Computed values

At the vdW-DF2 level, the (100) surface of GaAl2PSb2 in Imm2 (6.3 Å film) shows an ionization potential of 5.2 eV.
According to DFT-PBEsol, Pb replacing Au in AuKTe in P63/mmc (12.5% Pb doping) (remark: doubtful: the moment doesn't fit the electron count, so bands are partly filled on this k-mesh) has a calculated gap between filled and empty levels of 0.000 eV.
At the SevenNet-l3i5 (machine-learned potential) level, the K2SCl4Br2 (101) surface in I4/m (t_film = 5.7 Å) shows a surface energy of 0.0 J/m2.
At the TASK level, a slab cut parallel to the (110) plane of AuMgSb (about 11 Å thick, orientation given in the ordered crystal's axes, with tin in place of the outermost magnesium) (remark: doubtful) shows a work function of 4.1 eV.